According to r2SCAN+U, AcCo$_2$O$_6$ (space group C2/m, monoclinic) has an energy above the hull (EAH) of 102 meV per atom, a ρ of 6.58 g cm⁻³ and a spin-orbit-corrected formation energy per atom of -1.653 eV/atom.
At the r2SCAN+rVV10 shifted to the HSE06 gap level, KAuPuS$_3$ (space group Cmcm, orthorhombic) shows a calculated optical absorption onset relative to E$_g$ of 0.16 eV, a threshold energy for direct absorption of 10 per micrometer of 1.70 eV, a direct-transition absorption coefficient α(589 nm) of 39 per μm and a η$_{max}$ of an ideal 0.5 μm thick solar cell (direct transitions only) of 27.3 %.
According to r2SCAN, SrPdCuGa$_2$ (space group P4/nmm, tetragonal) has a nearest-neighbour Cu–Ga distance of 2.52 Å, a nearest-neighbour Pd–Ga distance of 2.54 Å and a nearest-neighbour Sr–Cu distance of 3.24 Å.
According to r2SCAN, CaLaNi$_4$ (space group F$\bar{4}$3m, cubic) (remark: metallic, and in good metals electrons carry most of the heat) has a B/G ratio of 2.97, a longitudinal wave velocity of 4.53 km s⁻¹, a sound velocity v$_T$ (shear mode) of 2.19 km s⁻¹, an average elastic wave velocity v$_m$ of 2.46 km s⁻¹, a Debye temperature θ$_D$ of 293 K and a minimum lattice thermal conductivity κ$_{min}$ of 0.79 W/m·K.
At the r2SCAN+rVV10 level, Rb$_2$KScBr$_6$ (space group P2$_1$/c, monoclinic) shows a mean energy of the filled bromine 4p states measured from the valence band edge of -0.95 eV.
According to r2SCAN, Pd$_2$ZnAl$_3$ (space group P4/mmm, tetragonal) has an unscreened free-electron (Drude) plasma energy of 5.71 eV, a lowest unscreened intraband plasma energy over electric-field directions of 4.02 eV, a lowest plasmon energy of 17.55 eV, a plasmonic FOM (−Re ε/Im ε) at 633 nm of 0.32, a solar absorptance α$_s$ (opaque) of 31 % and a visible light transmission (VLT) through a 10 nm film of 18 %.
At the r2SCAN level, MgRhPtAl (space group F$\bar{4}$3m, cubic) shows an E$_f$ of -1.0 eV/atom.
At the r2SCAN level, Ba$_3$PdAu (space group Amm2, orthorhombic) shows a density of states at the Fermi level with spin-orbit coupling of 0.67 per eV per atom.
At the r2SCAN level, Co2Ni3Cu (space group P4/mmm) shows an orbital-resolved DOS at E$_F$ for Co 3d (eV⁻¹ per Co atom) of 0.93, an orbital-resolved DOS at E$_F$ for Ni 3d (eV⁻¹ per Ni atom) of 0.57 and an orbital-resolved DOS at E$_F$ for Cu 3d (eV⁻¹ per Cu atom) of 0.16.
According to r2SCAN, Zr$_2$IrAl (space group P2$_1$/m, monoclinic) has a real dielectric function ε$_1$(633 nm) of 2.7 and an imaginary part of the dielectric function at 633 nm of 20.
According to r2SCAN, Ca2Ag3Al (space group Fmmm) has a 400–700 nm absorption cross section per volume of a sphere in water in the small-particle limit of 32 μm²/μm³ and a 700–1350 nm absorption cross section per volume of a sphere in water in the small-particle limit of 6.7 μm²/μm³.
At the r2SCAN+rVV10 level, LaGa$_2$Br$_5$ (space group C2/c, monoclinic) shows a 5d orbital population per La atom (occupied states) of 1.6, a 4f orbital population per La atom (occupied states) of 0.2, a mean energy of the filled lanthanum 4f states measured from the valence band edge of -2.16 eV, a 4s orbital population per Ga atom (occupied states) of 1.9, a mean energy of the filled gallium 4s states measured from the valence band edge of -3.31 eV and a 4p orbital population per Ga atom (occupied states) of 1.0.
At the r2SCAN level, ErMgSn (space group I4/mmm, tetragonal) shows a nearest-neighbour Mg–Sn distance of 3.07 Å and a nearest-neighbour Er–Sn distance of 3.10 Å.
According to r2SCAN+rVV10 shifted to the HSE06 gap, barium trisulfide (BaS$_3$) (space group Aea2, orthorhombic) has a n(0) of 2.19, an ε$_∞$ of 4.79, a refractive index at 589 nm of 2.31, a static electronic birefringence of 0.137, a birefringence value (Δn) at λ = 589 nm of 0.152 and a threshold energy for direct absorption of 1 per micrometer of 2.65 eV.
At the r2SCAN shifted to the HSE06 gap level, Ba$_3$InCl$_3$F$_6$ (space group P6$_3$/m, hexagonal) shows a threshold energy for direct absorption of 1 per micrometer of 5.94 eV, a calculated optical absorption onset relative to E$_g$ of 0.20 eV, a threshold energy for direct absorption of 10 per micrometer of 6.41 eV, a direct-transition absorption coefficient α(589 nm) of 0.00 per μm and a η$_{max}$ of an ideal 0.5 μm thick solar cell (direct transitions only) of 0.0 %.
According to r2SCAN, ZrNiIrIn (space group F$\bar{4}$3m, cubic) has a bare plasma frequency ω$_{pl}$ of 0.96 eV, an RMS Fermi velocity of 2.11 ×10⁵ m/s and a bulk resistivity × electron mean free path of 127 ×10⁻¹⁶ Ω m².
According to r2SCAN, Mg6Ir3Zn (space group C2/m) has a real dielectric function ε$_1$(633 nm) of 0.12 and an imaginary part of the dielectric function at 633 nm of 15.
At the r2SCAN level, NaBa$_3$PdO$_6$ (space group R$\bar{3}$c, rhombohedral) shows an orbital-resolved DOS at E$_F$ for Ba 5d (eV⁻¹ per Ba atom) of 0.076, an orbital-resolved DOS at E$_F$ for Pd 4d (eV⁻¹ per Pd atom) of 1.60 and an orbital-resolved DOS at E$_F$ for O 2p (eV⁻¹ per O atom) of 0.74.
According to r2SCAN+rVV10, CsTlRuCl$_6$ (space group P312, trigonal) has an electron effective mass of 6.70 m_0.
According to r2SCAN, AgPd$_2$F$_5$ (space group C2/m, monoclinic) has a mean Ag Bader volume of 21.1 Å³, a mean Pd Bader volume of 15.2 Å³ and a mean F Bader volume of 12.6 Å³.
At the r2SCAN+rVV10 shifted to the HSE06 gap level, RbKHg2Br6 (space group R3) shows a n(0) of 2.20, an ε$_∞$ of 4.85, a refractive index at 589 nm of 2.53, a static electronic birefringence of 0.009, a birefringence value (Δn) at λ = 589 nm of 0.211 and a threshold energy for direct absorption of 1 per micrometer of 1.63 eV.
At the r2SCAN shifted to the HSE06 gap level, Li4CuNBr2 (space group Immm) shows a calculated optical absorption onset relative to E$_g$ of 0.03 eV, a threshold energy for direct absorption of 10 per micrometer of 3.41 eV, a direct-transition absorption coefficient α(589 nm) of 0.00 per μm and a η$_{max}$ of an ideal 0.5 μm thick solar cell (direct transitions only) of 13.2 %.
According to r2SCAN, Ni$_5$In$_3$ (space group Cmmm, orthorhombic) has a C11 of 170 GPa, a C12 of 137 GPa, a C13 of 141 GPa, a C22 of 208 GPa, a C23 of 101 GPa and a C33 of 212 GPa.
According to r2SCAN, Ca$_4$Mg$_3$Cu (space group P4/mmm, tetragonal) has a 3d orbital population per Cu atom (occupied states) of 9.9 and an occupied Cu 3d band centre relative to E$_F$ of -2.67 eV.
At the r2SCAN level, La$_4$Pd (space group I4/m, tetragonal) shows a reflectivity (450 nm) of 57 %, a reflectivity (550 nm) of 64 %, a reflectivity (633 nm) of 65 % and a reflectivity (650 nm) of 65 %.
According to r2SCAN, Pd$_4$Pt$_4$Al (space group I4/mmm, tetragonal) has a reflectivity (450 nm) of 64 %, a reflectivity (550 nm) of 69 %, a reflectivity (633 nm) of 73 % and a reflectivity (650 nm) of 74 %.
At the r2SCAN level, MgPd$_6$Au$_5$ (space group Cmmm, orthorhombic) shows an average imaginary part of the interband relative permittivity (800–2500 nm) of 29.
According to r2SCAN+U, Pb$_2$CrTaO$_6$ (space group Fm$\bar{3}$m, cubic) has an electron effective mass of 0.32 m_0.
At the r2SCAN+U level, ordered Ba$_{0.5}$Ca$_{0.5}$CoF$_4$ (space group P$\bar{1}$, triclinic) shows a nearest-neighbour Co–F distance of 1.96 Å, a nearest-neighbour Ca–F distance of 2.29 Å and a nearest-neighbour Ba–F distance of 2.55 Å.
At the r2SCAN level, HfTiPd (space group P4/mmm, tetragonal) shows a nearest-neighbour Ti–Pd distance of 2.75 Å and a nearest-neighbour Hf–Pd distance of 2.88 Å.
According to r2SCAN+rVV10, Y$_3$GaTe$_6$ (space group Cmc2$_1$, orthorhombic) has an electron m* (∥ c) of 0.42 m_0, a conduction-band effective mass along a of 0.68 m_0 and a m$_e$*[010] of 0.74 m_0.
According to r2SCAN+U, Fe$_7$(PO$_4$)$_6$ (space group P$\bar{1}$, triclinic) has a C45 of 0.5 GPa, a C46 of 1.5 GPa and a C56 of 0.2 GPa.